{"compound": "breakdown of Al(CH₃)₃ already adsorbed on Al/Co-terminated CoAl(110) into Al(CH₃)₂* and CH₃*", "method": "RPBE//rev-vdW-DF2", "remark": "it probably has a faster way to split; DFT didn't follow the whole path", "forward activation barrier from the adsorbed reactant [eV]": 0.09, "transition-state energy relative to the gas-phase reactant [eV]": -0.09}
{"compound": "reaction NH3* → NH2* + H* on Ru(0001) precovered with 1.3 chd per nm²", "system": "1.59 nm² cell, chd: 1,3-cyclohexadiene", "method": "optB88-vdW//rev-vdW-DF2", "remark": "the same calculation in rev-vdW-DF2 missed its lab check on clean surfaces' barriers; the search may have missed a lower arrangement of the layer", "forward activation barrier from the adsorbed reactant [eV]": 1.20, "Ea,rev (from separately adsorbed products) [eV]": 1.37}
{"compound": "CH₂CHC(O)CHCHCHC* → CH₂CHC(O)CHCCHC* + H* on Rh(111)", "method": "rev-vdW-DF2", "remark": "this method missed its lab check", "forward activation barrier from the adsorbed reactant [eV]": 0.61}
{"compound": "breakdown of AlH(CH₃)₂I already adsorbed on Al/Sc-terminated Al₃Sc(111) into AlH(CH₃)I* and CH₃*", "method": "RPBE//rev-vdW-DF2", "remark": "only an estimate, as no saddle converged; further bonds break past the saddle", "forward activation barrier from the adsorbed reactant [eV]": 1.05}
{"compound": "the reaction C2H4* → 2 CH2* on Si-terminated TiSi(210) (axes b < c < a)", "method": "r²SCAN+rVV10//rev-vdW-DF2", "remark": "the same calculation in rev-vdW-DF2 missed its lab check", "forward activation barrier from the adsorbed reactant [eV]": 1.20, "transition-state energy relative to the gas-phase reactant [eV]": 0.35}
{"compound": "reaction AlH(acac)* → Al(acac)* + H* on Al-terminated θ-CuAl2(001)", "system": "acac: acetylacetonate", "method": "optB88-vdW//rev-vdW-DF2", "remark": "the same calculation in rev-vdW-DF2 missed its lab check; the surface itself rearranges", "forward activation barrier from the adsorbed reactant [eV]": 1.12}
{"compound": "dissociation of adsorbed cyclo[CCHCH(O)CHCH] into cyclo[CCCH(O)CHCH]* and H* on Mo(321)", "method": "optB88-vdW//rev-vdW-DF2", "remark": "the same calculation in rev-vdW-DF2 missed its lab check", "forward activation barrier from the adsorbed reactant [eV]": 0.37}
{"compound": "CCCC* → 2 C2* on the Si-terminated (112) surface of tetragonal MoSi₂", "method": "optB88-vdW//rev-vdW-DF2", "remark": "the same calculation in rev-vdW-DF2 missed its lab check; the saddle has no imaginary mode on a rigid slab; the surface itself rearranges; the barrier may be too low, as DFT didn't follow the whole path", "forward activation barrier from the adsorbed reactant [eV]": 1.79}
{"compound": "reaction AlH(Cp)* → AlH* + (Cp)* on Al-terminated RuAl(100)", "method": "rev-vdW-DF2", "remark": "this method missed its lab check; DFT didn't follow the whole path", "forward activation barrier from the adsorbed reactant [eV]": 0.35}
{"compound": "the reaction CHCHCHCCH* → CHCHCH* + CHC* on Si-terminated TaSi2(10-12)", "method": "rev-vdW-DF2", "remark": "this method missed its lab check", "forward activation barrier from the adsorbed reactant [eV]": 1.29}
{"compound": "CH₃* → CH₂* + H* on the Si-terminated C54-TiSi₂(111) surface", "method": "r²SCAN+rVV10//rev-vdW-DF2", "remark": "the same calculation in rev-vdW-DF2 missed its lab check", "forward activation barrier from the adsorbed reactant [eV]": 0.90}
{"compound": "the reaction SiH2Cl* → SiH2* + Cl* on Ni/Si-terminated NiSi(010) (axes b < a < c)", "method": "RPBE//rev-vdW-DF2", "forward activation barrier from the adsorbed reactant [eV]": 0.11}